Formula & Case & Theory & Remark & Initial-state indium 1s core-electron binding energy minus its mean value in the film without defects [eV] & Initial-state chemical shift of the In 1s XPS binding energy from the same atom's defect-free value [eV] \\
\hline
amorphous InGaZnO4 of low density (4.75 g/cm³) & In atom (bonded to 5 O; 3.60 Å from the defect) at an O vacancy with one H 4.1 Å away (charge +1; as H on metal; the missing O was bonded to 2 Ga and 1 Zn; the metals nearest to the vacant site are Zn at 2.0 Å, Ga at 2.5 Å, Ga at 3.3 Å, In at 3.6 Å and In at 3.7 Å) & r2SCAN & not checked against measurements; a learned potential made the glass; includes a lasting rearrangement of the glass; without the cell's charged background, about 0.2 eV higher per unit of positive charge; with the core hole its sign may differ & 0.31 & -0.21 \\